Simulation summary

Ga2SeS (P-3m1), (0001) surface, ending in S over Ga, from the bulk band edges
functional: HSE06
electron affinity (EA): 3.79 eV

litharge (lead(II) oxide), (103) surface, Pb termination above O, from the bulk band edges
functional: r²SCAN+rVV10
electron affinity (EA): 3.22 eV

t-zirconia (101), O termination above O and 2 Zr, from the bulk band edges
functional: r2SCAN
electron affinity (EA): 2.86 eV
measured: ZrO2 (phase not stated): electron affinity = 2.5 eV

IrAs3 (Im-3), (110) surface, ending in As over 2 As, from the bulk band edges
functional: r2SCAN
electron affinity (EA): 4.08 eV

brannerite-type copper metavanadate (010) (C2/m, No. 12), half a layer of CuV₂O₆ termination above CuV₂O₆, from the bulk band edges
functional: r2SCAN
electron affinity (EA): 6.07 eV

spinel magnesium indium oxide (110) (Fd-3m, No. 227), half a layer of InO₂ termination above MgInO₂, from the bulk band edges
functional: HSE06
electron affinity (EA): 4.10 eV

ullmannite-type IrSbS (111), 3 Sb termination above S, from the bulk band edges
functional: r2SCAN
electron affinity (EA): 3.67 eV

Rb4CuSi2O7 (P-1), (1-21) surface, ending in O (out of SiO) over Si (out of SiO) and RbO, from the bulk band edges
functional: r2SCAN
electron affinity (EA): 2.06 eV

monoclinic zinc molybdate (010), 2 O termination above Zn, from the bulk band edges
functional: r2SCAN
electron affinity (EA): 4.77 eV

BaSrMnWO₆ (100) (F-43m, No. 216), O termination above BaSr, from the bulk band edges
functional: HSE06
electron affinity (EA): 0.82 eV

Ru2CrGe (Fm-3m), (111) surface, ending in half a plane of Ru over Cr, from the bulk band edges
functional: HSE06
electron affinity (EA): 3.30 eV

BaAu2SiSe4 (I222), (010) surface, ending in 2 Se over BaAu2Si, from the bulk band edges
functional: HSE06
electron affinity (EA): 3.95 eV

Li3Sr2NbN4 (Pnnm), (001) surface, ending in Li2SrN2 over Li2Sr2Nb2N4, from the bulk band edges
functional: HSE06
electron affinity (EA): 0.25 eV

CuMnCrO₄ (110) (Imma, No. 74), Cu termination above 2 O, from the bulk band edges
functional: HSE06
electron affinity (EA): 3.61 eV

LuYO₃ (110) (C2, No. 5), YO₃ termination above Lu₃O₃, from the bulk band edges
functional: r2SCAN
electron affinity (EA): 0.77 eV

Pr2Ti2O5S2 (I4/mmm), (107) surface, ending in S over PrO, Ti, S, O, O, O, PrO and Ti, from the bulk band edges
functional: r2SCAN
remark: 4f levels left out
electron affinity (EA): 5.39 eV

ordered Mg₀.₅Zn₀.₅SiAs₂ (001) (I-4, No. 82), half a layer of As termination above ZnSi, from the bulk band edges
functional: r2SCAN
electron affinity (EA): 4.07 eV

LiFe2F6 (P42nm), (100) surface, ending in 3 F over LiFe2, from the bulk band edges
functional: r²SCAN+U
electron affinity (EA): 5.59 eV

gamma-In2Se3 (P61), (11-20) surface, ending in Se over Se and In6Se6, from the bulk band edges
functional: r²SCAN+rVV10
electron affinity (EA): 4.64 eV
measured: In2Se3 (α): electron affinity = 3.6 eV (nanostructure, 57 nm thick nanosheet)

Mg₃Sn₂O₇ (110) (Cmc2₁, No. 36), O termination above Sn, O and MgO, from the bulk band edges
functional: HSE06
electron affinity (EA): 3.73 eV

ordered Mg₀.₂₅Hg₀.₇₅Te (110) (Pmn2₁, No. 31), HgTe termination above HgTe, HgTe and MgTe, from the bulk band edges
functional: HSE06
electron affinity (EA): 4.69 eV

AgCd₂GaS₄ (101) (I-42m, No. 121), half a layer of Ag termination above S, from the bulk band edges
functional: r2SCAN
electron affinity (EA): 4.56 eV

Hf₂TiS₆ (20-1) (C2/m, No. 12), 3 S termination above Hf₂Ti, from the bulk band edges
functional: r²SCAN+rVV10
electron affinity (EA): 5.72 eV

Ga₄SnSb₂Se (101) (I-42m, No. 121), Ga termination above Se, from the bulk band edges
functional: HSE06
electron affinity (EA): 3.92 eV